| compound | system | method | height h of In above the top atoms of the bare surface [angstrom] | off-centre displacement of the indium atom [angstrom] | distance between In and the closest Si atom [angstrom] | distance between In and the closest Ti atom [angstrom] | q_Bader(In) [e] | largest atomic displacement in the host lattice [angstrom] |
|---|---|---|---|---|---|---|---|---|
| Si/Ti-terminated (210) face of TiSi with one indium atom substituted at a top-layer silicon site | b < c < a setting | rev-vdW-DF2 | 0.49 | 0.49 | 2.63 | 2.75 | -0.61 | 0.15 |